{"compound": "AgP2ScSe6", "space_group": "P-31c", "system": "2D sheet, thickness of 2 layers", "method": "DFT-LDA", "ionization potential [eV]": 5.8}
{"compound": "Rh3In2S2", "space_group": "R-3m", "method": "rev-vdW-DF2", "formation energy from the elements [eV atom⁻¹]": -0.6}
{"compound": "NiP3Sr2Zn2", "space_group": "P63/mmc", "method": "GGA-PBEsol", "mean density of states in a window of roughly ±0.4 eV centred on EF [states/eV per atom]": 0.372, "largest local spin magnetic moment μ_spin [μ_B]": 0.000}
{"compound": "zinc peroxide", "space_group": "Pa-3", "system": "Cu on the Zn site, 1 in every 16 substituted", "method": "AM05", "cell spin magnetic moment [μ_B]": 1, "largest local spin magnetic moment μ_spin [μ_B]": 0.509}
{"compound": "LaSF", "space_group": "P63/mmc", "system": "neutral F vacancy, 24-atom cell", "method": "GGA-PBEsol", "mean radial displacement of the defect's first coordination shell (positive outward) [Å]": 0.043, "maximum host-atom displacement [Å]": 0.086}
{"compound": "Mo2Ta2W3", "space_group": "C2/m", "system": "Hf on the Ta site, 1 in every 8 substituted", "method": "r2SCAN meta-GGA", "mean density of states in a window of roughly ±0.4 eV centred on EF [states/eV per atom]": 0.561}
{"compound": "Ca4Cu", "space_group": "P-1", "system": "neutral Ca monovacancy (10-fold site), 30 atoms/cell", "method": "HSE06 hybrid DFT", "mean density of states in a window of roughly ±0.4 eV centred on EF [states/eV per atom]": 0.732}
{"compound": "BiTe2Y3", "space_group": "C2/m", "system": "Sc on the Y site (site 2 of 2), 1 in every 15 substituted", "method": "HSE06 hybrid DFT", "mean density of states in a window of roughly ±0.4 eV centred on EF [states/eV per atom]": 0.394}
{"compound": "Cu2La4O", "space_group": "I4/mmm", "system": "F on the O site, 1 in every 5 substituted", "method": "SevenNet-0 (machine-learned potential)", "remark": "doubtful: it relaxed to a cell whose proportions differ from the given one's by over 8%", "substitutional energy [eV]": 0.8}
{"compound": "AgAuSr", "space_group": "P-6m2", "system": "(11-20) slab, t_film = 7.1 Å", "method": "r2SCAN meta-GGA", "mean density of states in a window of roughly ±0.2 eV centred on EF [states/eV per atom]": 0.321}
{"compound": "L12 Ir3Nb", "system": "Cd on the Ir site, 1 in every 24 substituted", "method": "GGA-PBEsol", "mean density of states in a window of roughly ±0.4 eV centred on EF [states/eV per atom]": 0.453}
{"compound": "TiNb2V2B6", "space_group": "Cmmm", "system": "Zr substituting for Nb, 1 in 8", "method": "DFT-LDA", "mean density of states in a window of roughly ±0.4 eV centred on EF [states/eV per atom]": 0.257}